| formula | space group | case | theory | remark | result |
|---|---|---|---|---|---|
| reaction PtCl2(CO)2* → PtCl2(CO)* + CO* on Si-terminated PtSi(011) (axes b < a < c) precovered with 5.7 I per nm² | - | 1.58 nm² cell | RPBE//rev-vdW-DF2 | the surface itself rearranges; it may split as it lands; the layer rearranges into a higher form than its reference, and a lower one may exist; getting through the layer probably has a higher barrier; only an estimate, as no saddle converged; the reactant is unbound in this method, so this means little | intrinsic activation energy of the surface step, from the adsorbed reactant 2.75 eV |
| clean Rh(111) | - | C atom (in CO; bonded to O, and to 3 Rh of the surface; one of 2 alike) of the adsorbed product of the step Co(C5H5)(CO)* → Co(C5H5)* + CO* (earlier: CoCp(CO)2 dissociates at its bond to CO), coverage 1.01 per nm² | RPBE ΔSCF on r²SCAN+rVV10 geometries | not checked against measurements; may be in another magnetic state; the product may have lower forms | C 1s binding energy plus the adsorbate-free surface's work function, minus the 1s binding energy of C bonded to O and Co in gas-phase CoCp(CO)2 -2.35 eV |
| HCN adsorbed on Al-terminated D023-ZrAl3(110) | - | - | detailed balance with unit sticking on r²SCAN+rVV10//rev-vdW-DF2 | the same calculation in rev-vdW-DF2 missed its lab check on binding energies | base-10 logarithm of the desorption rate constant in s⁻¹ at 200 °C -2.8; base-10 logarithm of the desorption rate constant in s⁻¹ at 300 °C 0.7; base-10 logarithm of the desorption rate constant in s⁻¹ at 400 °C 3.1 |
| MgZnO2 | #26 | point defect Pd(Zn), an ordered alloy, in the growth that favours it most, with chemical potentials relative to the elements of 0 eV for Pd and -2.1 eV for Zn | r²SCAN with HSE06 band edges | the host itself is unstable; the chemical potentials are unsure; not checked against measurements | formation energy (charge +2, Fermi level at VBM) -0.32 eV; formation energy (charge +1, Fermi level at VBM) 0.41 eV; formation energy (charge 0, Fermi level at VBM) 2.18 eV; formation energy (charge -1, Fermi level at VBM) 5.34 eV; formation energy (charge -2, Fermi level at VBM) 9.53 eV; formation energy (EF = Eg/2) 2.18 eV |
| α-quartz SiO2 | - | Hf(Si)-S(O) associate, charge +3, spin 1/2, about C1 symmetry, nucleus: S with 1 O at 1.58 Å and 1 Si at 2.34 Å, part of the defect and with the most spin | DFT-HSE06 | the sign means little, as η is near 1 | quadrupole coupling constant (QCC) eQV_zz/h for sulfur-33 37.1 MHz; asymmetry of the EFG tensor 0.99 |
| bare Si0.5Ge0.5(100), with buckled dimers (p(2×2)) | - | O atom (bonded to 2 Si of the surface) of adsorbed atomic O, coverage 0.82 per nm² | r²SCAN on r²SCAN+rVV10 geometries | one random arrangement of the alloy; a bond of the surface opens | ground-state Bader charge of O -1.64 e; Bader charge on core-ionised O, counting the hole's positive charge -0.99 e; ΔN_Bader of the adsorbate (core-hole state minus ground state, overestimates charge transfer) 0.35 |
| In2O3 (amorphous) | - | In atom (bonded to 6 O; 3.76 Å from the defect) at an O vacancy holding two H (charge +2; as one H on metal and a hydroxyl; the missing O was bonded to 4 In; nearest metals In at 2.1 Å, In at 2.1 Å, In at 2.4 Å, In at 2.6 Å and In at 3.5 Å) | HSE06 on r²SCAN geometries | such values missed their lab check, which had only other elements; a learned potential made the glass | C_Q(¹¹⁵In) 173 MHz |
| amorphous In-Ga-Zn oxide (In:Ga:Zn = 4:1:1) | - | O atom (bonded to 1 In, 1 Ga and 1 Zn; 3.76 Å from the defect) at an O vacancy (charge +2; the missing O was bonded to 2 In, 1 Ga and 1 Zn; nearest metals Zn at 2.2 Å, Ga at 2.3 Å, In at 2.5 Å, In at 2.5 Å and Ga at 3.2 Å) | DFT-r2SCAN | such values missed their lab check; a learned potential made the glass; includes a lasting rearrangement of the glass | ¹⁷O NMR quadrupolar coupling parameter C_Q 5.25 MHz; asymmetry ηQ of the quadrupole coupling tensor 0.62 |
| cubic GaP | - | N(P)-H(i) associate, charge 0, spin 1/2, about C3v symmetry, nucleus: Ga with 1 H at 2.12 Å and 3 P at 2.33 Å, with the most spin | r²SCAN on HSE06 geometries | the isotropic part lacks core polarization; in a test radical the isotropic part was over 25% off the all-electron value | isotropic hf interaction constant a of ⁶⁹Ga 1062 MHz; dipolar hyperfine coupling T(⁶⁹Ga) (A∥ = A_iso + 2T) 110 MHz |
| electrode reaction [TiF(OH)(H2O)4]²⁺ + e⁻ → [TiF(OH)(H2O)4]⁺ (aq) | - | - | ωB97M-V/SMD//B3LYP-D4 with no outer waters and a literature proton hydration energy | this method missed its lab check; the method's mean absolute error on like measurements is 0.49 V | standard reduction potential E° versus the standard hydrogen electrode 0.69 V |
| m-HfO2 | - | Ca(Hf)-Cu(i) associate, charge -1, atom: O with 1 Cu at 1.97 Å, 2 Hf at 2.04 to 2.10 Å and 1 Ca at 2.30 Å, 2.0 Å from the defect | r²SCAN ΔSCF | such values missed their lab check | O 1s BE shift referenced to the same crystallographic site in the pristine host -0.31 eV; O 1s XPS chemical shift vs. the mean of all oxygen sites in the defect-free crystal -0.56 eV; initial-state O 1s binding-energy shift with respect to the corresponding site in the pristine crystal -0.23 eV; final-state contribution to the O 1s core-level shift relative to the same site in the perfect crystal -0.08 eV |
| HfZrO4 | #7 | W(Hf)-H(i) associate, polar orthorhombic phase, Hf and Zr in alternate (001) planes, charge 0, spin 1/2, about C1 symmetry, nucleus: O with 1 H at 2.08 Å, 1 W at 2.12 Å, 2 Zr at 2.14 to 2.32 Å and 1 Hf at 2.15 Å, 2.12 Å from the atom with the most spin | r²SCAN on HSE06 geometries | - | eQV_zz/h at the ¹⁷O nucleus -3.68 MHz; integrated spin magnetization in the atom's Voronoi volume 0.022 electrons |
| rutile GeO2 | #136 | As(Ge)-Si(Ge) associate, charge 0, spin 1/2, about C2v symmetry, nucleus: Ge with 6 O at 1.87 to 1.92 Å, 2.93 Å from the atom with the most spin | DFT-HSE06 | this charge is never the stable one; the isotropic part lacks core polarization | ⁷³Ge principal hyperfine coupling constant of smallest magnitude -21.5 MHz; principal HFCC A(⁷³Ge), intermediate in magnitude -21.6 MHz; germanium-73 hyperfine interaction along the principal axis of strongest coupling -21.7 MHz |
| HCOOH/Ru(0001) (methylcyclopentadienyl precoverage 1.9 nm⁻²) | - | 1.59 nm² cell | rev-vdW-DF2 | - | net charge of the adsorbed species by Bader analysis -0.14 e; work function change upon adsorption, ΔΦ -0.20 eV; highest adsorbate normal-mode frequency (harmonic approximation) 2965 cm⁻¹ |
| TiAlN2 | #141 | S(i) diffusion, at rest S takes a site of N and pushes that atom out, in the fastest direction, within the (001) plane | r²SCAN + harmonic transition-state theory | not checked against measurements; the small cell strains the interstitial, raising its energy; the small cell strains the saddle, raising its energy; one saddle of the network is mostly a move of host atoms, with an assumed prefactor; a lower path may have been missed; most of the impurity would be trapped at vacancies, so a measured diffusivity would be lower | log10 diffusivity (m²/s, T = 100 °C) -55.3; log10 diffusivity (m²/s, T = 400 °C) -33.8; log10 diffusivity (m²/s, T = 800 °C) -23.7; activation energy for diffusion from the Arrhenius slope at 400 °C 3.59 eV; log₁₀ of the diffusivity prefactor in m²/s at 400 °C -7.0 |
| a-GaZnO (Ga:Zn = 1:1) | - | O atom (neighbours Ga at 1.84 Å (which has 4 O), Zn at 1.99 Å (5 O), Zn at 2.05 Å (4 O), Zn at 2.11 Å (4 O)), defect-free, quenched sample 7, 1 eV broadening, energy scale calibrated to ZnO's measured peak | LAK with a full core hole on r²SCAN geometries | such values missed their lab check; a learned potential made the glass | oxygen K-edge XAS onset (0.25 Mb cross-section threshold) 532.23 eV; absorption-weighted mean photon energy ⟨E⟩ at the O K edge from 528 to 548 eV 538.69 eV; energy of the 1st of 3 peaks in the oxygen K-edge X-ray absorption spectrum 535.3 eV; absorption peak position E_peak at the O K edge (peak 2 of 3) 542.1 eV; O K-edge XANES peak position (peak 3 of 3) 546.2 eV |